Simulation summary

formula  method  remark  result
iron atom replacing selenium in a free-standing 2H-WSe2 monolayer  r²SCAN+rVV10  not checked against measurements  formation energy when neutral (from bcc Fe and solid Se) 4.06 eV
chromium atom replacing tellurium in a free-standing 2H-MoTe2 monolayer  r²SCAN+rVV10  a lower bound, as the guest's own compounds aren't counted; not checked against measurements  formation energy of the neutral defect under Mo-rich conditions, with μ_Cr referenced to bcc Cr 2.93 eV; formation energy of the neutral defect under Te-rich conditions, with μ_Cr referenced to bcc Cr 3.26 eV
fluorine atom replacing sulfur in a free-standing 2H-MoS2 monolayer  HSE  a lower bound, as the guest's own compounds aren't counted; not checked against measurements  formation energy in charge state 0, Mo-rich conditions, with F in equilibrium with F2 gas -1.80 eV; formation energy in charge state 0, S-rich conditions, with F in equilibrium with F2 gas -0.34 eV
hydrogen atom replacing sulfur in a free-standing 2H-WS2 monolayer  HSE  not checked against measurements  zero-charge formation energy from gaseous H2 and α-S 2.90 eV
aluminum atom replacing selenium in a free-standing 2H-MoSe2 monolayer  r²SCAN+rVV10  not checked against measurements  formation energy when neutral (from fcc Al and solid Se) 3.44 eV
substitutional Co on the N site (Co_N) in freestanding monolayer h-BN  HSE  depends on the cell's size; a hybrid suits the metal reservoir poorly; a lower bound, as the guest's own compounds aren't counted; not checked against measurements  uncharged-defect formation energy (B-rich, μ_Co from bulk hcp Co) 5.10 eV; uncharged-defect formation energy (N-rich, μ_Co from bulk hcp Co) 7.77 eV